Computed values

Crystal & Space group & Functional & Remark & Result \\
\hline
I-42d CuGaTe2(110) on P213 ZrOS(110) & - & r2SCAN+rVV10 with HSE06 band edges & - & band offset VBM(film) − VBM(substrate) 2.21 eV; band offset CBM(film) − CBM(substrate) -0.0708 eV \\
LaSn$_{3}$ (100)/AuBr (001) interface & - & r2SCAN+rVV10 with HSE06 band edges & this method failed a lab check: a barrier's change between two metals on one substrate & barrier height Φ$_{Bn}$ 2.13 eV; barrier height Φ$_{Bp}$ 0.372 eV \\
rhombohedral CuAlO$_{2}$ (01$\bar{1}$2) on a Si (110) substrate & - & r2SCAN+rVV10 & - & work of separation 1.20 J m-2; shortest interatomic distance across the interface 1.71 Å; interface dipole Δ -0.225 eV \\
SrSnO$_{3}$/La$_{0.5}$Bi$_{0.5}$Ga$_{0.25}$Sc$_{0.75}$O$_{3}$ heterojunction on SrSnO$_{3}$(001) & - & a dielectric-dependent hybrid with spin–orbit coupling & - & band offset VBM(first layer) − VBM(second layer) -1.35 eV; calculated bandgap of the first layer 4.28 eV; calculated bandgap of the second layer 3.83 eV \\
IrAs$_{3}$ (110) on a TiNiSn (110) substrate & - & r2SCAN+rVV10 & - & work of separation 3.05 J m-2; shortest interatomic distance across the interface 2.28 Å; interface dipole Δ -0.00437 eV \\
Ca$_{2}$SnO$_{4}$ (010) with a BaO (100) overlayer & - & r2SCAN+rVV10 with HSE06 band edges & - & band offset VBM(film) − VBM(substrate) 1.26 eV; band offset CBM(film) − CBM(substrate) 0.0104 eV \\
In$_{x}$Ga$_{1-x}$P (x = 0.5)/AlAs$_{1-x}$P$_{x}$ (x = 0.4375) heterojunction on GaAs(001) & - & HSE06 with spin–orbit coupling & - & band offset CBM(second layer) − CBM(first layer) -0.254 eV; band offset VBM(first layer) − VBM(second layer) 0.228 eV; calculated bandgap of the first layer 1.94 eV; calculated bandgap of the second layer 1.91 eV \\
Gd$_{3}$BiO$_{3}$ (20$\bar{1}$) with a CaAl$_{4}$O$_{7}$ (110) overlayer & - & r2SCAN+rVV10 with HSE06 band edges & 4f levels left out & band offset VBM(film) − VBM(substrate) -4.90 eV; band offset CBM(film) − CBM(substrate) 0.354 eV \\
Fm-3m Pd(111) on Pmn21 AgCd2GaS4(100) & - & r2SCAN+rVV10 & - & shortest interatomic distance across the interface 2.32 Å; interface dipole Δ 0.536 eV \\
Ba7Bi3O2 & I4/mmm & r2SCAN & - & formation enthalpy -1.70 eV atom⁻¹ \\
CaMg$_{2}$As$_{2}$ (0001) on a cubic ZrO$_{2}$ (111) substrate & - & r2SCAN+rVV10 & - & work of separation 0.748 J m-2; shortest interatomic distance across the interface 1.99 Å; interface dipole Δ 0.0640 eV \\
P4/nmm BiOF(001) on F-43m CdSe(100) & - & r2SCAN+rVV10 & - & work of separation 0.454 J m-2; shortest interatomic distance across the interface 2.35 Å; interface dipole Δ -0.615 eV \\
monolayer Mo$_{x}$W$_{1-x}$Te$_{2}$ (x = 0.5) stacked on monolayer WSe$_{2}$ & - & r2SCAN+rVV10 with HSE06 band edges & - & band offset CBM(top layer) − CBM(bottom layer) -0.151 eV \\
Y$_{2}$C (0001)/InN (0001)A interface & - & r2SCAN+rVV10 with HSE06 band edges & this method failed a lab check: a barrier's change between two metals on one substrate & barrier height Φ$_{Bn}$ -0.0463 eV; barrier height Φ$_{Bp}$ 0.731 eV \\
polar orthorhombic ZrO$_{2}$ (210) on a CuGaS$_{2}$ (101) substrate & - & r2SCAN+rVV10 & - & work of separation 0.987 J m-2; shortest interatomic distance across the interface 1.92 Å; interface dipole Δ -1.65 eV \\
ilmenite-type CaSnO$_{3}$ (0001) on a WSe$_{2}$ (0001) substrate & - & r2SCAN+rVV10 & - & work of separation 0.457 J m-2; shortest interatomic distance across the interface 3.19 Å; interface dipole Δ -0.590 eV \\
HoS (100) on a SrBi$_{2}$Ta$_{2}$O$_{9}$ (100) substrate & - & r2SCAN+rVV10 & - & shortest interatomic distance across the interface 2.14 Å; interface dipole Δ -3.73 eV \\
SrCu$_{2}$O$_{2}$ (100) on a MgB$_{9}$N (0001) substrate & - & r2SCAN+rVV10 & - & work of separation 1.34 J m-2; shortest interatomic distance across the interface 1.96 Å; interface dipole Δ -0.321 eV \\
MgWO$_{4}$ (110) on a BaZnF$_{4}$ (010) substrate, coincidence cell 2 & - & r2SCAN+rVV10 & - & work of separation 0.477 J m-2; shortest interatomic distance across the interface 2.02 Å; interface dipole Δ 0.812 eV \\
P6/mmm NdGa2(0001) on Cm ScAl3N4(010) [wurtzite (11-20)], fit 2 & - & r2SCAN+rVV10 & this method failed a lab check: work of separation & work of separation 1.88 J m-2 \\
Sr$_{3}$BiN (100) on a Si (100) substrate, coincidence cell 2 & - & r2SCAN+rVV10 & - & work of separation 1.83 J m-2; shortest interatomic distance across the interface 1.69 Å; interface dipole Δ -2.52 eV \\
Cu$_{2}$SiSe$_{3}$ (010) with a RbLuS$_{2}$ (0001) overlayer & - & r2SCAN+rVV10 with HSE06 band edges & - & band offset VBM(film) − VBM(substrate) 0.554 eV; band offset CBM(film) − CBM(substrate) 2.37 eV \\
P-4m2 Si3Ge(112) [diamond structure (110)] on R-3c LaAlO3(10-14) & - & r2SCAN+rVV10 with HSE06 band edges & - & band offset VBM(film) − VBM(substrate) 4.74 eV; band offset CBM(film) − CBM(substrate) 0.318 eV \\
Ti$_{3}$Ge (110) on a Pd$_{2}$Si (11$\bar{2}$1) substrate & - & r2SCAN+rVV10 & - & work of separation 3.10 J m-2; shortest interatomic distance across the interface 2.51 Å; contact potential difference Φ(film) − Φ(substrate) -1.51 eV \\
ZnSnP$_{2}$ (101) with a WSe$_{2}$ (0001) overlayer & - & r2SCAN+rVV10 with HSE06 band edges & - & band offset VBM(film) − VBM(substrate) 0.369 eV; band offset CBM(film) − CBM(substrate) 0.0672 eV \\
AuI (001) on a Ge (100) substrate & - & r2SCAN+rVV10 & - & work of separation 0.323 J m-2; shortest interatomic distance across the interface 3.00 Å; interface dipole Δ -0.649 eV \\
PrCd (100) on an Ir$_{3}$Ge$_{7}$ (100) substrate & - & r2SCAN+rVV10 & - & work of separation 2.92 J m-2; shortest interatomic distance across the interface 2.80 Å; contact potential difference Φ(film) − Φ(substrate) -1.87 eV \\
Sn (110) on a HfSe$_{3}$ (001) substrate & - & r2SCAN+rVV10 & this method failed a lab check: work of separation & work of separation 0.510 J m-2 \\
Mo (110)/VN (001) (rock salt type) interface & - & r2SCAN+rVV10 & - & work of separation 3.04 J m-2; min(W$_{sep}$, 2γ_metal) 3.04 J m-2; contact angle (CA) 95.7 °; interfacial spacing d 1.96 Å \\
monoclinic Ga$_{2}$O$_{3}$ (100) with a RbH (100) overlayer & - & r2SCAN+rVV10 with HSE06 band edges & - & band offset VBM(film) − VBM(substrate) 1.65 eV; band offset CBM(film) − CBM(substrate) 1.39 eV \\
LaRh (010)/cubic CdS (100) interface, coincidence cell 2 & - & r2SCAN+rVV10 with HSE06 band edges & this method failed a lab check: a barrier's change between two metals on one substrate & barrier height Φ$_{Bn}$ -0.145 eV; barrier height Φ$_{Bp}$ 2.26 eV \\
Zr (0001) on a KN$_{3}$ (101) substrate, coincidence cell 2 & - & r2SCAN+rVV10 & this method failed a lab check: work of separation & work of separation 2.60 J m-2 \\